Computed values

GGA-PBEsol run on KSiO2H [Cmcm] finished: conduction-band effective mass = 0.94 m_0
HSE06 run on MnCr2SiSe6 [R3], +2% biaxial strain in the (0001) plane finished: volume per atom = 21 Å³/atom
B1WC run on La3CoAlS7 [P6_3, no. 173], spins ferromagnetic finished: net spin moment = 0.2 μB per atom
EAM (force field) run on Fe3Pd4 [R3, no. 146] finished: elastic tensor component C44 = 43.54 GPa, ν_VRH = 0.374, polycrystalline longitudinal sound velocity = 4.912 km s⁻¹, S-wave velocity of the polycrystalline material = 2.206 km s⁻¹, Debye temperature from elastic constants = 311.3 K
GGA-PBEsol run on MnB2 [P6/mmm], -1.2% uniaxial strain along [0001] finished: mean transverse strain ε_trans = 0.222 %
DD-RSH-CAM run on SrZnGeSe4 [Ama2, no. 40] finished: theoretical Eg^dir = 2.951 eV
LDA run on Ce2Pt4ZnAl3 [P-4m2] finished: electronic DOS in a window of about ±0.2 eV centered on the Fermi energy = 1.647 states/eV per atom, spin polarization near the Fermi level = 25.24 %, largest atomic spin magnetic moment = 0.299 μB
HLE17 run on Pd3Si4 [R-3m], -1.2% biaxial strain in the (0001) plane finished: theoretical energy gap = 0.0 eV
PBEsol+DMFT run on Mg3CrO6 [R3, no. 146] finished: largest long-lived d-shell local moment in the paramagnetic state = 0.058 μB, largest instantaneous d-shell moment m_inst = 1.712 μB
PET-MAD-S 1.6 (machine-learned potential) run on Bi2AlS4I [C2/m, no. 12] (remark: without LO-TO splitting) finished: highest phonon wavenumber at q = 0 (without LO–TO splitting) = 396 cm-1
HSE06 run on CsNa2P [R-3m, no. 166] finished: volume per atom = 33 Å³/atom
r2SCAN+D3(BJ) run on In2Se3 [R-3m], on the lattice of In2S3 finished: electronic DOS in a window of about ±0.2 eV centered on the Fermi energy = 0.090 states/eV per atom
vdW-DF-cx run on MoAu5 [P-62m, no. 189], +2% biaxial strain in the (0001) plane finished: net spin moment = 0.1 μB per atom
M06-SX run on C2H2BClF3N [P-1, no. 2], at 1 GPa (remark: doubtful) finished: conduction-band effective mass = 5.55 m_0
GGA-PBEsol run on Fe7InAl4 [P-3m1, no. 164] finished: net spin moment = 1.1 μB per atom
GGA-PBEsol run on InGaPSb [P2221] finished: formation energy per atom = -0.1 eV per atom
r²SCAN run on Li2HfSSe2 [C2/m, no. 12] finished: formation energy per atom = -1.5 eV per atom
r²SCAN run on YCrRh6 [P4/mmm, no. 123] finished: electronic DOS in a window of about ±0.2 eV centered on the Fermi energy = 0.809 states/eV per atom, G_VRH = 110.5 GPa, VRH-averaged elastic modulus E = 282.5 GPa, elastic tensor component C11 = 334.3 GPa, elastic tensor component C12 = 166.3 GPa, elastic tensor component C13 = 151.7 GPa
GGA-PBEsol run on SnCd4Se2Te3 [R3m, no. 160] finished: formation energy per atom = -0.3 eV per atom
r²SCAN run on InAl4Sb4As [I-4, no. 82] finished: density = 4.492 g/cm^3, mean NN distance = 2.597 Å, length of lattice vector a = 9.713 Å, c = 6.150 Å, average distance from the Sb site to its 4 nearest neighbors = 2.708 Å
rVV10 run on Si3H10Cl2N2O4 [P-1, no. 2] (remark: without LO-TO splitting) finished: highest phonon wavenumber at q = 0 (without LO–TO splitting) = 3369 cm-1
mBEEF run on Hf8Si [I4/mmm, no. 139] finished: volume per atom = 20 Å³/atom
r²SCAN run on VGe2 [I4/mmm, no. 139] finished: volume per atom = 14 Å³/atom
r²SCAN run on Rb2TlAs [Amm2], on the lattice of Cs2TlAs finished: bulk modulus B0 = 9 GPa